{"formula": "C₁₆H₁₂Se₂", "sg": "#4", "xc": "r2SCAN+D3(BJ)", "formation energy [eV/atom]": -0.01}
{"formula": "PdAl₃Bi₃", "sg": "#107", "xc": "r²SCAN", "density [g/cm³]": 8.558, "mean distance to the nearest neighbour [Å]": 2.853, "lattice constant a [Å]": 3.419, "lattice constant c [Å]": 27.02, "mean distance from the Al site to its first shell of neighbours [Å]": 2.917}
{"formula": "Co₂Ga₂Ge", "sg": "#164", "case": "biaxially strained by +2% in the (0001) plane, cell otherwise fixed", "xc": "BLYP", "density of states within about 0.2 eV of the Fermi level [states/eV per atom]": 0.711}
{"formula": "CuGa₂Te₄", "sg": "#111", "xc": "r²SCAN", "bulk modulus [GPa]": 38}
{"formula": "Ba₂ScFeO₆", "sg": "#123", "case": "magnetic ordering: UUD", "xc": "HSE06", "calculated band gap [eV]": 0.00}
{"formula": "ordered Bi₂Se₁.₅Te₁.₅", "sg": "#160", "case": "under uniaxial strain of +2.4% in the [11-20] direction, other dimensions fixed", "xc": "r2SCAN+D3(BJ)", "calculated band gap [eV]": 0.42}
{"formula": "BaRhWO₆", "sg": "#149", "xc": "WC", "magnetic moment [μB/atom]": 0.11}
{"formula": "cesium hexafluorostannate", "sg": "#225", "case": "in the Cs₂GeF₆ lattice", "xc": "PBEsol", "mean distance to the nearest neighbour [Å]": 2.249, "mean distance from the Sn site to its 6 nearest neighbours [Å]": 1.986}
{"formula": "WHfTe₄", "sg": "#8", "xc": "rVV10", "volume [Å³/atom]": 28.1}
{"formula": "ZnN₂O₆", "sg": "#205", "xc": "PBEsol", "lattice constant a [Å]": 7.495, "density [g/cm³]": 2.988, "mean distance to the nearest neighbour [Å]": 1.354, "shortest distance from O to its first shell of neighbours [Å]": 1.259, "longest distance from O to its first shell of neighbours [Å]": 1.259}
{"formula": "K₄NaLiB₂P₄", "sg": "#8", "case": "external pressure of 1 GPa", "xc": "r²SCAN", "calculated smallest direct gap [eV]": 2.304}
{"formula": "C4Si", "sg": "R3m", "case": "-2.4% uniaxial strain along [0001]", "xc": "HSE06", "calculated smallest direct gap [eV]": 4.547}
{"formula": "MgCu₇S₅Se₃", "sg": "#156", "case": "ε_biax = +1% in the (0001) plane", "xc": "r²SCAN", "density of states within about 0.4 eV of the Fermi level [states/eV per atom]": 0.765, "energy relative to the unstrained cell [meV/atom]": 1.020, "mean in-plane stress, positive in tension [GPa]": 0.995}
{"formula": "Li₉NO₃", "sg": "#221", "xc": "LDA", "calculated smallest direct gap [eV]": 3.091}
{"formula": "ordered ZrW₀.₅Mo₀.₅", "sg": "#99", "xc": "BEEF-vdW", "density of states within about 0.2 eV of the Fermi level [states/eV per atom]": 1.067, "mean Fermi velocity [10⁵ m/s]": 3.462}
{"formula": "TiMoS₂Te₂", "sg": "#187", "case": "biaxially strained by +2.25% in the (0001) plane, cell otherwise fixed", "xc": "LDA", "remark": "doubtful: the smearing may have much effect on the result", "density of states within about 0.2 eV of the Fermi level [states/eV per atom]": 0.651, "largest spin moment on one atom [μB]": 0.000}
{"formula": "Ni₂Cu₃Au₃", "sg": "#10", "xc": "vdW-DF-cx", "density of states within about 0.2 eV of the Fermi level [states/eV per atom]": 0.618, "spin polarisation near the Fermi level [%]": -22.08, "largest spin moment on one atom [μB]": 0.226}
{"formula": "Tl₂SnBr₆", "sg": "#225", "xc": "r²SCAN", "density [g/cm³]": 5.696, "mean distance to the nearest neighbour [Å]": 2.862, "lattice constant a [Å]": 10.55, "mean distance from the Br site to its first shell of neighbours [Å]": 2.614}
{"formula": "Dy4SiSe3", "sg": "I4/mmm", "xc": "PBEsol", "remark": "doubtful: the run may have ended in a false, metastable or unconverged electronic or spin state", "density [g/cm³]": 7.947, "mean distance to the nearest neighbour [Å]": 2.868, "lattice constant a [Å]": 5.752, "lattice constant c [Å]": 11.56, "mean distance from the Dy site to its 6 nearest neighbours [Å]": 2.881}
{"formula": "Mg₄Pt₂GaSn", "sg": "#187", "case": "under uniaxial strain of +1% in the [1-100] direction, other dimensions fixed", "xc": "PBEsol", "density of states within about 0.2 eV of the Fermi level [states/eV per atom]": 0.190, "energy relative to the unstrained cell [meV/atom]": 0.986, "uniaxial stress, positive in tension [GPa]": 1.689}
{"formula": "Nb5Ag2", "sg": "I4/mmm", "xc": "MGGAC", "density of states within about 0.2 eV of the Fermi level [states/eV per atom]": 0.831}
{"formula": "rock-salt CdS", "sg": "Fm-3m", "xc": "r²SCAN", "calculated smallest direct gap [eV]": 2.329, "experimental value": "CdS (P63mc): band gap 2.42 eV (bulk)"}
{"formula": "BiMoN₃", "sg": "#40", "case": "uniaxial strain ε = +2% along [100]", "xc": "PBEsol", "calculated smallest direct gap [eV]": 1.002}
{"formula": "NaTaO2", "sg": "R3m", "xc": "LDA", "formation energy [eV/atom]": -2.55}
{"formula": "PuGe3", "sg": "Pm-3m", "xc": "LDA", "remark": "not the ground state", "density of states within about 0.4 eV of the Fermi level [states/eV per atom]": 1.367, "largest spin moment on one atom [μB]": 4.513}
{"formula": "Hg₃S₂Se", "sg": "#160", "xc": "Stillinger-Weber (force field)", "shear modulus (Hill average) [GPa]": 22.21, "Young's modulus (Hill average) [GPa]": 59.55, "elastic constant C11 [GPa]": 94.01, "elastic constant C12 [GPa]": 49.06, "elastic constant C13 [GPa]": 44.28, "elastic constant C33 [GPa]": 97.93}
{"formula": "SrPdNiGa₅", "sg": "#44", "xc": "PET-OMat-S (machine-learned potential)", "formation energy [eV/atom]": -0.47}
{"formula": "SnSi4C", "sg": "P3m1", "case": "-3% biaxial strain in the (0001) plane, other dimensions held", "xc": "HSE06", "density of states within about 0.4 eV of the Fermi level [states/eV per atom]": 0.197}
{"formula": "Mg₂Be₂ZnTe₅", "sg": "#160", "case": "external pressure of 1 GPa", "xc": "mBEEF", "density of states within about 0.2 eV of the Fermi level [states/eV per atom]": 0.227}
{"formula": "C₂H₄N₂Se₂", "sg": "#14", "xc": "r2SCAN+D3(BJ)", "calculated smallest direct gap [eV]": 1.970}
{"formula": "ordered NbSe₀.₅S₀.₅", "sg": "#25", "case": "25% unlike-species pairs, Pmm2 ordering", "xc": "GFN1-xTB (tight binding)", "density of states within about 0.4 eV of the Fermi level [states/eV per atom]": 1.860}
{"formula": "Zn2SSe", "sg": "Cm", "xc": "PBEsol", "lowest optical phonon at the zone centre (negative if imaginary) [cm⁻¹]": 56.63, "mean electronic relative permittivity": 6.608, "long-wavelength refractive index (mean over directions)": 2.571}